{"formula": "RhMgAs", "sg": "P-62m", "xc": "r2SCAN", "Rh 4d partial density of states at the Fermi level per eV per Rh atom": 0.52, "As 4s partial density of states at the Fermi level per eV per As atom": 0.042, "As 4p partial density of states at the Fermi level per eV per As atom": 0.26}
{"formula": "Zn₃Ni₁₂Hf", "sg": "P4/mmm", "xc": "r2SCAN", "formation energy per atom [eV/atom]": -0.20}